A 2D form of B1 O3 Sb1 (P1̄) (1 monolayer) was studied in PET-OMat-S+D3(BJ) (machine-learned potential), where its cleavage energy equals 0.37 J/m2.
Within GGA-PBEsol, Zr on the Hf site in Co2 Hf1 Si2 (I4/mmm) (site fraction 1/5) is found to have a ΔE_sub of -0.29 eV.
The (11-20) surface of Hf4GaSnN2 (P-6m2) (6.4 Å film) was studied in HSE12s, where its calculated bandgap energy equals 0.00 eV.
an Al6 Ni1(0001) slab (R3̄) (11.2 Å thin film) was studied in r2SCAN meta-GGA, where its WF equals 4.01 eV.
Within r2SCAN meta-GGA, Ba1 P2 Rh1 Ru1 (I4̄m2) is found to have a mean density of states in a window of roughly ±0.4 eV centred on E_F of 0.361 states/eV per atom.
A (010) slab of Ag2 Ba2 Sn1 (thickness ≈ 13 Å, indices referred to the ordered cell) was studied in HSE12 (remark: doubtful), where its WF equals 2.85 eV.
Within r2SCAN+D3(BJ), an ordered Ga₀.₂₅Al₀.₇₅P₀.₅Sb₀.₅(010) slab (Cm) (6.2 Å thin film) is found to have an E_vac − E_VBM of 5.47 eV.
Cu1 Ga1 O6 Sn2 (R3) was studied in MACE-MPA-0 (machine-learned potential), where its formation energy per atom equals -1.52 eV atom⁻¹.
Neutral Nb on the Mo site (8-fold site) in Al1 Mo4 Nb5 (P4/mmm) (vs. pure elements, 40 atoms/cell) was studied in HSE06 hybrid DFT (remark: doubtful: it includes the strain energy of another functional's geometry), where its defect formation energy equals 0.29 eV.
Ca1 Co1 Ni1 Si2 (I4̄m2) was studied in r2SCAN+rVV10, where its mean density of states in a window of roughly ±0.4 eV centred on E_F equals 0.605 states/eV per atom.
an Al5 Cu2 Ni2 Ru1(110) slab (P4/mmm) (8.4 Å thin film) was studied in MS-PBEl, where its mean density of states in a window of roughly ±0.2 eV centred on E_F equals 0.407 states/eV per atom.
Within HISS, a neutral Sr vacancy in SrMoNiP2 (I-4m2) (25-atom cell) is found to have a mean density of states in a window of roughly ±0.4 eV centred on E_F of 0.379 states/eV per atom.